* LaRuAl5 (P4/mmm): r2SCAN optical dielectric constant (real part, 633 nm) 0.69, Im(ε) at 633 nm 14
* tetragonal SrAtF (P4/nmm): r2SCAN+rVV10 splitting of the top two valence bands 0.00 eV